boron interstitial close to the SiO2/Si3N4 interface (1.1 Å into the amorphous Si3N4 from interface 2, bonded to 1 N + 2 O at charge +3, bonded to 1 N + 1 O + 1 Si at charge -1) was studied in HISS (remark: one site in one model; includes a wider rearrangement of the stack; its rebonding leaves an atom further out short of a bond; the same calculation in HSE06 missed its lab check), where its transition level above valence band of amorphous Si3N4 (+3/+1) equals 1.59 eV.